Computed values

| Crystal | Symmetry | System | expt. | Theory | Remark | Effective mass of electrons [mₑ] |
|---|---|---|---|---|---|---|
| PbBeS2 | P-6m2, #187 | - | - | rev-vdW-DF2 | - | 0.77 |
| ordered BeI1.25Br0.75 | P1, #1 | biaxially strained by -1% in the (001) plane | - | r²SCAN+D3(BJ) | - | 0.87 |
| LuYTa2O8 | C2, #5 | constrained to the LaYTa2O8 lattice | - | DFT-PBEsol | - | 1.23 |
| ordered Si0.25Ge0.75O2 | C2, #5 | biaxially strained by -0.8% in the (010) plane | - | GLLB-SC | - | 0.58 |
| Mg3Y2As4 | P-43m | +1.5% biaxial strain in the (001) plane, other dimensions held | - | DFT (LDA) | - | 0.42 |
| ordered Sn0.5Si0.5O2 | Cmmm, #65 | - | - | DFT-PBEsol | - | 0.27 |
| GeBi2Sb2I2 | R-3m, #166 | biaxially strained by -2.4% in the (0001) plane | - | rev-vdW-DF2 | doubtful: the gap is so narrow that the bands may be inverted | 0.09 |
| ScYSi2O7 | C2, #5 | constrained to the ScInSi2O7 lattice | - | DFT-r2SCAN | - | 1.91 |
| Li2TaNbO6 | R3, #146 | biaxially strained by +2.4% in the (0001) plane | - | AM05 | - | 1.20 |
| Sr2ZrTiO6 | Amm2, #38 | - | - | PBEsol+U | - | 0.70 |
| La2CrO6 | I-42m, #121 | biaxially strained by -0.5% in the (001) plane | - | WC | - | 1.37 |
| ordered Ta1.5Nb0.5O5 | Pm, #6 | - | - | DFT-PBE | doubtful | 0.48 |
| Ga2AlP3 | C222, #21 | biaxially strained by +1.5% in the (010) plane | - | DFT-PBE | doubtful | 0.35 |
| BiSbTe3 | - | 2D form, biaxially strained in plane by +1.5% | - | PBE+D3(BJ) | - | 0.09 |
| ordered Hf0.5Zr0.5O2 | P-4m2, #115 | - | - | SCAN | - | 0.88 |
| Mg5HgO6 | C2/m, #12 | - | - | DFT-PBE | - | 0.30 |
| 3C-SiC | - | +1.5% [110] uniaxial strain | unstrained SiC (zincblende, F-43m): electron mass = 0.31 m_e | PW91 | doubtful: the result may have an error that comes from the set-up or the analysis | 0.29 |
| ZnHfO3 | R3c | +3% shear strain between [11-20] and [0001] | - | DFT-PBEsol | - | 0.39 |
| TiSi3O8 | C2/m | - | - | DFT-PBE | doubtful | 2.44 |
| GeSi7 | Amm2 | +1% biaxial strain in the (100) plane, other dimensions held | - | DFT (LDA) | - | 0.32 |
| h-BN | - | (0001) plane strained biaxially by +2%, remaining dimensions unchanged | - | rev-vdW-DF2 | - | 0.52 |
| AgAlS2 | P3m1 | +1% uniaxial strain along [1-100] | - | DFT-r2SCAN | - | 0.22 |
| AsSbSe2Te | R3m | - | - | MS2 | - | 0.18 |
| Ag2GeS3 | Cc, #9 | - | - | DFT-PBEsol | doubtful: the gap is so narrow that the bands may be inverted | 0.08 |
| Y4MgZnSe8 | F-43m, #216 | under an applied pressure of 2 GPa | - | vdW-DF | - | 0.25 |
| ordered Zr0.5Ti0.5Cl4 | P2, #3 | biaxially strained by +1% in the (001) plane | - | PBE+D3(BJ) | doubtful | 5.79 |
| ordered Mg0.5Zn0.5O | P3m1, #156 | biaxially strained by +1% in the (0001) plane | - | DFT-PBEsol | - | 0.26 |
| Cd4P6ICl | C2, #5 | - | - | vdW-DF-cx | - | 0.31 |
| CaGe2SiS5 | Cm, #8 | - | - | DFT-PBE | - | 1.51 |
| pyrite-type RuS2 | Pa-3 | - | - | DFT-PBEsol | - | 0.34 |
| Pb2HfTiO6 | R3m, #160 | biaxially strained by +0.5% in the (11-20) plane | - | GLLB-SC | - | 1.40 |
| ordered GaSe0.25S0.75 | P3m1, #156 | biaxially strained by +1.5% in the (0001) plane | - | PBE+D3(BJ) | - | 0.17 |